Simulation summary

crystal & space group & system & theory & result \\
\hline
(110)-oriented InY3Mg2 surface & P4/mmm & 10.6 Å thick & DFT (r2SCAN) & density of states within about 0.2 eV of the Fermi energy 1.156 states/eV per atom \\
Sc3AsS2 & P-3m1 & (10-10) surface, 6.4 Å film & DFT-PBEsol & density of states within about 0.2 eV of the Fermi energy 0.573 states/eV per atom \\
Ni3Ti3GeSi2 & - & (10-10)-oriented slab, approximately 10 Å thick, indexed in the ordered unit cell, with V on the outermost Si sites & hybrid DFT (HSE06) & density of states within about 0.2 eV of the Fermi energy 0.322 states/eV per atom; spin polarisation in the vicinity of the Fermi level 28.67 %; largest single-site spin moment (m_max) 2.264 μB \\
(010)-oriented In2Co surface & Fddd & 9.4 Å thick & HSEsol & density of states within about 0.2 eV of the Fermi energy 0.271 states/eV per atom; spin polarisation in the vicinity of the Fermi level 21.18 %; largest single-site spin moment (m_max) 1.706 μB \\